O vacancy–NH complex near the amorphous SiO2/amorphous InGaZnO4 interface (model 2), 1.3 Å into the a-InGaZnO4 from interface 2 by HSE06 (remark: one site in one model; this method missed its lab check) => 14N isotropic hyperfine interaction at the main spin-bearing atom, charge state +3 36.6 MHz